Computed values

Crystal & Space group & System & Theory & Remark & Result \\
\hline
zinc-blende GaAs & F-43m & Fe on Ga's site, in its lowest form at each charge & HSE06 & a doubtful electronic state & transition level above the valence band top at a hydrostatic volume change of -1.5% (0/-1) 0.349 eV; transition level above the valence band top at a hydrostatic volume change of +1.5% (0/-1) 0.333 eV; transition level above the valence band top at -2% biaxial strain in the (001) plane (0/-1) 0.254 eV; transition level above the valence band top at +2% biaxial strain in the (001) plane (0/-1) 0.179 eV; transition level above the valence band top at -1% strain under uniaxial stress along [110] (0/-1) 0.281 eV; transition level above the valence band top at +1% strain under uniaxial stress along [110] (0/-1) 0.309 eV \\
beta-silicon nitride & - & B$_\text{Si}$–Ge$_\text{Si}$, most stable geometry for each charge state & HSE06 & the supercell may bias an open shell's anisotropy; not checked against measurements & transition level above the valence band top at a hydrostatic volume change of -1.5% (0/-1) 0.838 eV; transition level above the valence band top at a hydrostatic volume change of +1.5% (0/-1) 0.854 eV; transition level above the valence band top at -2% biaxial strain in the (001) plane (0/-1) 0.712 eV; transition level above the valence band top at +2% biaxial strain in the (001) plane (0/-1) 1.013 eV; transition level above the valence band top at -1% strain under uniaxial stress along [100] in the most favourable orientation (0/-1) 0.827 eV; transition level above the valence band top at +1% strain under uniaxial stress along [100] in the most favourable orientation (0/-1) 0.873 eV \\
diamond-cubic germanium & No. 227 & Rh$_\text{Ge}$ defect, most stable geometry for each charge state & HSE06 & - & transition level above the valence band top at a hydrostatic volume change of -1.5% (+1/0) 0.320 eV; transition level above the valence band top at a hydrostatic volume change of +1.5% (+1/0) 0.323 eV; transition level above the valence band top at -2% biaxial strain in the (001) plane in the most favourable orientation (+1/0) 0.103 eV; transition level above the valence band top at +2% biaxial strain in the (001) plane in the most favourable orientation (+1/0) 0.086 eV; transition level above the valence band top at -1% strain under uniaxial stress along [110] in the most favourable orientation (+1/0) 0.226 eV; transition level above the valence band top at +1% strain under uniaxial stress along [110] in the most favourable orientation (+1/0) 0.220 eV \\
corundum (aluminium oxide) & - & La$_\text{Al}$–V$_\text{O}$, most stable geometry for each charge state & HSE06 & the supercell may bias an open shell's anisotropy; not checked against measurements & transition level above the valence band top at a hydrostatic volume change of -1.5% (+1/0) 4.697 eV; transition level above the valence band top at a hydrostatic volume change of +1.5% (+1/0) 4.679 eV; transition level above the valence band top at -2% biaxial strain in the (001) plane (+1/0) 4.735 eV; transition level above the valence band top at +2% biaxial strain in the (001) plane (+1/0) 4.468 eV; transition level above the valence band top at -1% strain under uniaxial stress along [100] in the most favourable orientation (+1/0) 4.724 eV; transition level above the valence band top at +1% strain under uniaxial stress along [100] in the most favourable orientation (+1/0) 4.669 eV \\